First-principles data

We ran CCSD(T)//ωB97X-D3(BJ) on the formation of the GaCl(OH₂)⁺/Cl⁻ ion pair in electron collisions with free GaCl₂(OH₂) molecules (remark: not checked against measurements) and found that its thermochemical threshold energy at 0 K is 7.41 eV.
We ran B2GP-PLYP-D3(BJ)//ωB97X-D3(BJ) on the gas-phase dissociative ionization e⁻ + Zr(MeCp)Me → Zr(MeCp) + CH3⁺ + 2 e⁻ (remark: not checked against measurements; a ground state's spin is unsure; an electronic state is unsure) and found that its thermochemical threshold energy at 0 K is 13.08 eV.
We ran B2GP-PLYP-D3(BJ)//ωB97X-D3(BJ) on the gas-phase dissociative electron attachment e⁻ + SiH2(NCO) → SiH(NCO) + H⁻ (remark: not checked against measurements) and found that its thermochemical threshold energy at 0 K is 2.03 eV.
When dissociative ionization of gaseous LaO by electron impact to form La⁺ + O + 2 e⁻ is calculated with r²SCAN-D4//ωB97X-D3(BJ) (remark: not checked against measurements; an atom's spin-orbit lowering may be too small), the thermochemical threshold energy at 0 K is 13.30 eV.
We ran B2GP-PLYP-D3(BJ)//ωB97X-D3(BJ) on the formation of the GeFCl⁺/F⁻ ion pair in electron collisions with free GeF₂Cl molecules (remark: not checked against measurements) and found that its thermochemical threshold energy at 0 K is 10.36 eV.
We ran B2GP-PLYP-D3(BJ)//ωB97X-D3(BJ) on dissociative electron ionisation of an isolated IrO₂Cl molecule into IrOCl⁺, atomic oxygen and 2 outgoing electrons (remark: not checked against measurements; spin-contaminated) and found that its thermochemical threshold energy at 0 K is 15.25 eV.
We ran ωB97M-V//ωB97X-D3(BJ) on the gas-phase ion-pair formation e⁻ + ZrMeF2 → ZrMeF⁺ + F⁻ + e⁻ (remark: not checked against measurements) and found that its thermochemical threshold energy at 0 K is 10.22 eV.
When the gas-phase dissociative ionization e⁻ + iPr-fmd → (CH3)2CHNCNCH(CH3)2⁺ + H + 2 e⁻ (parent molecule: the neutral radical of the N,N'-diisopropylformamidinato ligand) is calculated with r²SCAN-D4//ωB97X-D3(BJ) (remark: not checked against measurements), the thermochemical threshold energy at 0 K is 9.58 eV.
We ran ωB97M-V//ωB97X-D3(BJ) on the gas-phase dissociative ionization e⁻ + GaH3(OH2) → GaH3⁺ (as loosely held pieces) + H2O + 2 e⁻ (remark: not checked against measurements) and found that its thermochemical threshold energy at 0 K is 10.70 eV.
When the gas-phase ion-pair formation e⁻ + ZrF(NMe2) → ZrF⁺ + NMe2⁻ + e⁻ is calculated with r²SCAN-D4//ωB97X-D3(BJ) (remark: not checked against measurements; a ground state's spin is unsure), the thermochemical threshold energy at 0 K is 10.09 eV.
When the process e⁻ + B(NH₂) → B⁻ + NH₂ (DEA, gas phase) is calculated with B2GP-PLYP-D3(BJ)//ωB97X-D3(BJ) (remark: not checked against measurements), the thermochemical threshold energy at 0 K is 5.28 eV.
We ran PBE0-D3(BJ)//ωB97X-D3(BJ) on the gas-phase dissociative electron attachment e⁻ + WOF → WO⁻ + F (remark: not checked against measurements) and found that its thermochemical threshold energy at 0 K is 4.93 eV.
When the gas-phase dissociative electron attachment e⁻ + SiH3(CF3) → SiH3⁻ + CF3 is calculated with B2GP-PLYP-D3(BJ)//ωB97X-D3(BJ) (remark: not checked against measurements), the thermochemical threshold energy at 0 K is 2.31 eV.
When the gas-phase dissociative electron attachment e⁻ + ZrMeF → ZrF + CH3⁻ is calculated with CCSD(T)//ωB97X-D3(BJ) (remark: not checked against measurements; a ground state's spin is unsure), the thermochemical threshold energy at 0 K is 2.70 eV.
When the formation of the TaF₃(NH₂)⁺/F⁻ ion pair in electron collisions with free TaF₄(NH₂) molecules is calculated with PBE0-D3(BJ)//ωB97X-D3(BJ) (remark: not checked against measurements), the thermochemical threshold energy at 0 K is 9.63 eV.
When the gas-phase dissociative electron attachment e⁻ + CrO2Cl → CrOCl + O⁻ is calculated with CCSD(T)//ωB97X-D3(BJ) (remark: not checked against measurements; some of this molecule's thresholds have a large triples correction; spin-contaminated), the thermochemical threshold energy at 0 K is 3.38 eV.
We ran ωB97M-V//ωB97X-D3(BJ) on the gas-phase dissociative ionization e⁻ + GeCl2(OiPr) → GeCl(OiPr)⁺ + Cl + 2 e⁻ (remark: not checked against measurements) and found that its thermochemical threshold energy at 0 K is 11.22 eV.
When electron-induced dipolar dissociation (DD) of an isolated Mo(C₂H₄) molecule into [C₂H₄]⁺ and Mo⁻ is calculated with ωB97M-V//ωB97X-D3(BJ) (remark: not checked against measurements), the thermochemical threshold energy at 0 K is 10.33 eV.
When the gas-phase dissociative ionization e⁻ + PtOBr → PtO⁺ + Br + 2 e⁻ is calculated with r²SCAN-D4//ωB97X-D3(BJ) (remark: not checked against measurements; a ground state's spin is unsure), the thermochemical threshold energy at 0 K is 13.10 eV.
We ran B2GP-PLYP-D3(BJ)//ωB97X-D3(BJ) on the gas-phase ion-pair formation e⁻ + Rh(acac)(chd) → Rh(chd)⁺ + acac⁻ + e⁻ (acac: acetylacetonato, chd: 1,3-cyclohexadiene) (remark: not checked against measurements) and found that its thermochemical threshold energy at 0 K is 7.64 eV.
When the gas-phase ion-pair formation e⁻ + CuCp(C2H4) → CuCp⁻ + C2H4⁺ + e⁻ is calculated with B2GP-PLYP-D3(BJ)//ωB97X-D3(BJ) (remark: not checked against measurements; a structure keeps a stray imaginary mode), the thermochemical threshold energy at 0 K is 11.38 eV.
We ran B2GP-PLYP-D3(BJ)//ωB97X-D3(BJ) on the formation of the RuF₃⁺/O⁻ ion pair in electron collisions with free RuOF₃ molecules (remark: not checked against measurements; a ground state's spin is unsure) and found that its thermochemical threshold energy at 0 K is 13.48 eV.
When dissociative electron attachment to gas-phase CH₃CF₂CH₃ forming CH₃⁻ and CH₃CF₂ (parent molecule: 2,2-difluoropropane) is calculated with B2GP-PLYP-D3(BJ)//ωB97X-D3(BJ) (remark: not checked against measurements), the thermochemical threshold energy at 0 K is 4.00 eV.
We ran ωB97M-V//ωB97X-D3(BJ) on the InCl₂⁻ + SiCl₃ channel of dissociative attachment to In(SiCl₃)Cl₂ in the gas phase (remark: not checked against measurements) and found that its thermochemical threshold energy at 0 K is -0.73 eV.